Simulation summary

According to HSE06-D3//r2SCAN+rVV10, HCl on clean monoclinic WO<sub>3</sub>(001) (coverage 0.92 per nm², intact) (remark: not checked against measurements) has an E<sub>ads</sub> (negative for stable adsorption) of -0.56 eV.
According to DD-PBE0 on HSE06 geometries, a defect pair of a Si vacancy and In at a substitutional site in diamond cubic Si (Fd-3m) (charge 0, spin 1/2, about C2h symmetry, nucleus: Si with 3 Si at 2.35 to 2.38 Å and 1 In at 2.86 Å, with the most spin, mean of 2 alike) (remark: sensitive to the k-mesh; the isotropic part lacks core polarization) has an A<sub>iso</sub>(²⁹Si) of -164 MHz and a silicon-29 dipolar hyperfine coupling constant (A∥ − A<sub>iso</sub>)/2 of -20.3 MHz.
At the RPBE//rev-vdW-DF2 level, the reaction Ni(CH2CHCH2)(Cp)* → Ni(CH2CCH2)(Cp)* + H* on Si-terminated NiSi2(111) (remark: this method puts whole depositions too far uphill) shows an energy change of the surface reaction, each species adsorbed on its own of -0.15 eV.
At the r2SCAN level, a Se-on-C substitution in 4H-SiC (P6<sub>3</sub>mc) (in its lowest form at each charge) (remark: not checked against measurements) shows a (+/0) thermodynamic transition level above the valence band edge of 2.27 eV, a pressure coefficient of ε(+1/0) − E<sub>V</sub> of 5 meV/GPa and a d[E<sub>C</sub> − ε(+1/0)]/dP of -2 meV/GPa.
According to PBE0-D3(BJ), the gas-phase reaction Rh(C5Me5)(cod) + NH3 → Rh(NH2)(cod) + C5Me5H (cod: 1,5-cyclooctadiene) has a size of the imaginary frequency along the reaction coordinate at the transition state of 416 cm-1, a breaking N-H bond length in the transition state of 1.520 Å, a breaking Rh-C bond length in the transition state of 3.330 Å, an internuclear distance of the partially formed C-H bond in the activated complex of 1.217 Å and an internuclear distance of the partially formed Rh-N bond in the activated complex of 2.034 Å.
According to LAK on r2SCAN geometries, an In atom (bonded to 6 O at 2.10 to 2.21 Å) in amorphous In-Ga-Zn oxide (In:Ga:Zn = 1:2:1) (defect-free, quenched sample 2) (remark: such values missed their lab check, which had only other elements; a learned potential made the glass; the sign means little, as η is near 1) has a quadrupole coupling constant C_Q of ¹¹⁵In of -81 MHz.
According to transition-state theory on r2SCAN+rVV10 (no better than guessing on published processes), the initial uptake of MoO2Br2 after the inhibitor (dimethylamino)trimethylsilane (100 Pa; a full layer wherever it stays) on bare Mo(110) versus amorphous Si<sub>3</sub>N<sub>4</sub> with 4.3 NH<sub>2</sub> and 4.3 NH per nm² (precursor at 10 Pa) (remark: this method missed its lab check on sticking probabilities; first steps on ideal surfaces, not a film's selectivity; one patch of a glass that a learned potential made; the slab has a lower form; this approach missed its lab check on selectivity; uptake on Mo(110) may be too high) has a log10 of the uptake rate ratio of Mo(110) to Si<sub>3</sub>N<sub>4</sub> at 250 °C of 0.0, a log10 of the uptake rate ratio of Mo(110) to Si<sub>3</sub>N<sub>4</sub> at 400 °C of 0.0 and a log10 of the uptake rate ratio of Mo(110) to Si<sub>3</sub>N<sub>4</sub> at 550 °C of 0.2.
At the ωB97M-V//ωB97X-D3(BJ) level, the gas-phase dissociative ionization e⁻ + MoOCl(NEtMe) → MoCl(NEtMe)⁺ (rearranged) + O + 2 e⁻ (remark: not checked against measurements; a ground state's spin is unsure) shows a reaction threshold energy from thermochemistry at 0 K of 13.14 eV.
According to r2SCAN, an Ru atom inserted into amorphous Zr<sub>2</sub>Al<sub>2</sub>O<sub>7</sub> (charge +2, mean over cells' lowest sites) (remark: a learned potential made the glass) has a Bader charge of Ru of 1.05 e and a total magnetic moment of 0 μ_B.
According to HSE06 on r2SCAN geometries, an In atom (neighbours O at 2.02, 2.06, 2.08, 2.12 and 2.65 Å; nearest metal Zn at 2.88 Å; 4.08 Å from the defect) at an O vacancy (charge +1; the missing O was bonded to 3 In and 1 Zn; nearest metals Zn at 1.9 Å, In at 2.1 Å, In at 2.6 Å, In at 2.6 Å and In at 3.2 Å) in a-InGaZnO (In:Ga:Zn = 2:1:3) (remark: a learned potential made the glass; it may ionize in a larger cell; this form is never the stable one in HSE06) has a s-orbital spin population in the atom's PAW sphere of 0.001 electrons, a p-electron spin moment of the atom within its PAW sphere of 0.001 electrons and a n<sub>d</sub>↑ − n<sub>d</sub>↓ in the atom's PAW sphere of 0.000 electrons.
According to r2SCAN+rVV10 on rescaled rev-vdW-DF2 geometries, substitutional C at a site 2.2 Å below the Ta(110) surface (C relaxes off the site) (remark: the same calculation in rev-vdW-DF2 missed its lab check on pure metals; metastable, as a structure with a displaced host atom lies over 1 eV lower) has an E<sub>sub</sub> (C from CH<sub>4</sub>(g) − 2 H<sub>2</sub>(g), Ta to Ta(s)) of 2.89 eV and a ΔE<sub>seg</sub> (this site minus the equivalent site at 4.6 Å depth) of -0.23 eV.
At the PBEsol + Boltzmann transport level, CsCl-type RhAl(110) roughened by a compact island of about half a monolayer of its own atoms (100 Å² surface cell) (remark: the same calculation in r2SCAN missed its lab check on pure metals; a wider cell would probably scatter more) shows a diffuse scattering fraction 1 - p (0 for specular scattering) of 0.533, a resistivity increase due to surface scattering times film thickness, per surface, for thick films, averaged over the direction of current flow of 14.77 μΩ cm nm, an excess resistivity × film thickness per surface, thick-film limit, for current flow along [001] of 21.25 μΩ cm nm and an excess resistivity × film thickness per surface, thick-film limit, for current flow along [1-10] of 8.35 μΩ cm nm.
At the HSE06 on r2SCAN geometries level, an O atom (bonded to 3 Ga; 3.62 Å from the defect) at an O vacancy holding one H (charge -1; as H on metal; the missing O was bonded to 3 Ga; nearest metals Ga at 1.1 Å, Ga at 1.6 Å, Ga at 2.5 Å, Ga at 3.1 Å and Ga at 3.4 Å) in amorphous Ga<sub>2</sub>O<sub>3</sub> (a-Ga<sub>2</sub>O<sub>3</sub>) (remark: such values missed their lab check; a learned potential made the glass; metals trap two of the electrons, and in HSE06 such forms are almost never as stable as charge +1) shows a C_Q(¹⁷O) of 6.15 MHz.
According to harmonic transition-state theory on rev-vdW-DF2, H<sub>2</sub>O* + F* -> HF* + OH* on Cu (111) (remark: this method missed its lab check on barriers; a lower minimum lies just before the saddle) has a log10 of the forward rate constant in site⁻¹ s⁻¹ at 200 °C and unit coverages of 10.7, a log10 of the forward rate constant in site⁻¹ s⁻¹ at 300 °C and unit coverages of 11.0 and a log10 of the forward rate constant in site⁻¹ s⁻¹ at 400 °C and unit coverages of 11.3.
According to rev-vdW-DF2//r2SCAN+rVV10, the etch step HCl(g) → Cl (on 1 Al) + H (on 3 Al) (HCl breaking its H-Cl bond) on clean Al(111) surface (1.10 nm² cell) (remark: not checked against measurements) has an adsorption energy before reaction (negative if bound) of -0.19 eV and a reaction energy referenced to the separated reactants of -1.12 eV.
According to r2SCAN+rVV10//rev-vdW-DF2, the reaction of adsorbed AlI with adsorbed H to form adsorbed Al and adsorbed HI on Al-terminated Al<sub>3</sub>Ta(110) (remark: the same calculation in rev-vdW-DF2 missed its lab check; the surface itself rearranges; probably too high; only an estimate, as no saddle converged; the top lies below the separated reactants or products) has an energy barrier measured from the isolated adsorbed reactants of 1.12 eV.
According to PBEsol ΔSCF on HSE06 geometries, an N atom (bonded to 1 Al at 1.87 Å and 3 Ga at 1.94 to 1.97 Å; 3.3 Å from the defect's centre; 6.1 Å into the Al0.25Ga0.75N from the interface at the N face (000-1) of Al0.25Ga0.75N) at an N vacancy (charge 0; spin moment 1 μB; 6.1 Å into the Al0.25Ga0.75N from the interface at the N face (000-1) of Al0.25Ga0.75N) in a stack of Al<sub>2</sub>O<sub>3</sub>/Al<sub>0.25</sub>Ga<sub>0.75</sub>N(0001) interface (remark: atoms' shifts narrowly missed their lab check; one small model of the interface; the glass has partly ordered; the mean of any spin-split line) has a N 1s binding energy minus its average over interior sites of the Al<sub>0.25</sub>Ga<sub>0.75</sub>N without the defect of -0.26 eV.
At the r2SCAN with half a core hole level, an O atom (neighbours Ga at 1.91 Å (which has 4 O), Zn at 1.98 Å (4 O), Zn at 2.06 Å (4 O), In at 2.27 Å (5 O); 2.33 Å from the defect) at an O vacancy (charge +2; the missing O was bonded to 1 Ga and 2 Zn; nearest metals Zn at 2.2 Å, Ga at 2.3 Å, Zn at 2.5 Å, Zn at 3.1 Å and Ga at 3.7 Å) in a-InGaZnO<sub>4</sub> (low density, 5.53 g/cc) (remark: such values missed their lab check; a learned potential made the glass) shows an O K-edge onset energy relative to that of the same atom in the defect-free cell of 0.21 eV and a shift of the intensity-weighted mean energy of the O K-edge absorption vs. the same atom with the defect absent of -0.27 eV.
According to rev-vdW-DF2, the reaction HCl* + O* → OH* + Cl* on Mo/N-terminated β-Mo2N(001) (remark: not checked against measurements) has an energy change of the surface reaction, each species adsorbed on its own of -1.64 eV.
According to r2SCAN+rVV10, polar orthorhombic (Pca21) HfO<sub>2</sub> with Pr on 6.25% of the cation sites and compensating vacancies on 1.56% of the O sites (stress-free, one quasi-random Hf30Pr2O63 cell) (remark: not checked against measurements; 4f levels left out) has a calculated band-gap energy (counting any defect levels) of 3.89 eV.
According to optB88-vdW//rev-vdW-DF2, the SiHI<sub>2</sub>/MoSi<sub>2</sub>(112) adsorption system (tetragonal phase, Si-terminated, 16.9 Si/nm² preadsorbed) (1.24 nm² cell) (remark: the same calculation in rev-vdW-DF2 missed its lab check on clean surfaces; the surface itself rearranges; the layer rearranges into a lower form than its reference; the layer has a lower arrangement that the search missed) has an E<sub>f</sub> [HI(g)/SiH<sub>4</sub>(g)/H<sub>2</sub>(g) reference] of -2.78 eV.
At the ωB97X-D3(BJ) level, gaseous MoBr2(CO)2⁻ (doublet, anion of: dibromodicarbonylmolybdenum) shows a Hirshfeld charge on Mo of 0.31 e, a partial charge per Br atom (Hirshfeld) of -0.38 e, a Hirshfeld fragment charge of each CO ligand of -0.28 e, a Hirshfeld N<sub>α</sub> − N<sub>β</sub> for the Mo atom of 0.73, a Hirshfeld spin population per Br atom of 0.06 and a Hirshfeld spin per CO of 0.07.
According to ωB97M-V/SMD//B3LYP-D4, the first intermediate in the aqueous cleavage of the Si-O bond of Si(OH)2F-OSiH3 (a cluster model of SiO2) by NH2OH (by its O) (3 further explicit waters, etchant at 1 mol/L, associative path; at this point: adduct) has a Si(central)–O(leaving) Wiberg index of 0.65, a partial charge on the central Si from IAO population analysis of 1.90 e and an IAO charge on the leaving O of -1.03 e.
At the r2SCAN-D4//ωB97X-D3(BJ) level, the vapor-phase elimination of atomic F from CHF<sub>2</sub>CF<sub>2</sub>CHF<sub>2</sub> to give CHF<sub>2</sub>CF<sub>2</sub>CHF (parent molecule: 1,1,2,2,3,3-hexafluoropropane) (remark: not checked against measurements) shows a D_0 of 4.83 eV.